Calculated properties

Be2BaSiAs in #107 by DFT-PBE -> ΔE_f -0.29 eV atom⁻¹
Pb2TlKS3 in #12 by r2SCAN+rVV10 -> ΔE_f -0.76 eV atom⁻¹
TcVLiO5 in #2 by r2SCAN+U -> ΔE_f -2.16 eV atom⁻¹
MnPTe3 in R-3 by r2SCAN+rVV10 -> ΔE_f -0.20 eV atom⁻¹
U2O5 (diuranium pentoxide) in #160 by DFT-r2SCAN -> ΔE_f -3.33 eV atom⁻¹
Fe2F7 in I4/mmm by r2SCAN+U -> ΔE_f -2.30 eV atom⁻¹
AlScSe3 in #161 by DFT-r2SCAN -> ΔE_f -1.38 eV atom⁻¹
Tl2PdI2Cl4 in I4/mmm by r2SCAN+rVV10 -> ΔE_f -0.79 eV atom⁻¹
Mn2Mg5LiSe8 in #119 by DFT-r2SCAN -> ΔE_f -1.23 eV atom⁻¹
FeAuC3N3 in #2 by DFT-r2SCAN -> ΔE_f 0.41 eV atom⁻¹
ThCo4Ni in P-6m2 by DFT-r2SCAN -> ΔE_f -0.09 eV atom⁻¹
CrMnTlO4 in #59 by r2SCAN+rVV10 -> ΔE_f -1.96 eV atom⁻¹
PtPaP in #187 by DFT-r2SCAN -> ΔE_f -1.26 eV atom⁻¹
Mn2FeGeO8H in #6 by DFT-r2SCAN -> ΔE_f -1.77 eV atom⁻¹
BeBaSi2O6 in #9 by DFT-r2SCAN -> ΔE_f -3.07 eV atom⁻¹
CeThO4 in P4/mmm by DFT-r2SCAN -> ΔE_f -3.95 eV atom⁻¹
Zr4GeTe2 in #140 by DFT-PBE -> ΔE_f -0.77 eV atom⁻¹
Os2TaZr in #221 by DFT-r2SCAN -> ΔE_f -0.43 eV atom⁻¹
monoclinic Ni3Ta by DFT-r2SCAN -> ΔE_f -0.34 eV atom⁻¹
SrNi4Si2 in I4/mcm by DFT-r2SCAN -> ΔE_f -0.42 eV atom⁻¹
FeLiF4 in #30 by r2SCAN+U -> ΔE_f -2.82 eV atom⁻¹
ordered KIn0.5Al0.5Te2 in #82 by DFT-r2SCAN -> ΔE_f -0.89 eV atom⁻¹
InMg2Li in #225 by DFT-r2SCAN -> ΔE_f -0.20 eV atom⁻¹
PbNiO3 (lead nickelate) in #62 by DFT-r2SCAN -> ΔE_f -1.07 eV atom⁻¹
CrMgAs in #129 by DFT-r2SCAN -> ΔE_f -0.32 eV atom⁻¹
Ga5Al(BO3)6 in P-1 by DFT-r2SCAN -> ΔE_f -2.44 eV atom⁻¹
PtCo5 in #123 by DFT-r2SCAN -> ΔE_f -0.03 eV atom⁻¹
CmPtAl in #62 by DFT-PBE -> ΔE_f -1.02 eV atom⁻¹
Au2Co3Fe11 in #221 by DFT-r2SCAN -> ΔE_f 0.03 eV atom⁻¹
RuCrBaH6 in #15 by DFT-r2SCAN -> ΔE_f -0.29 eV atom⁻¹
Be11C4N2 in Amm2 by DFT-r2SCAN -> ΔE_f -0.51 eV atom⁻¹
Al4Pt4Ca3 in #217 by DFT-r2SCAN -> ΔE_f -1.02 eV atom⁻¹